First-principles data

Ge₂SSe₂Sn (P3m1, No. 156), neutral missing Sn atom (v_Sn) (next to 6 Se), vs. pure elements, 36 atoms/cell by MACE-MPA-0 (machine-learned potential) -> ΔE_f 0.3 eV